Computed values

Ti₃Zr₃Ge₂P [P6̄2m, no. 189], Ti-site W, 1-in-9 replacement | r²SCAN+SOC | density of electronic states g(E) within roughly 0.4 eV on either side of the Fermi level: 0.519 states/eV per atom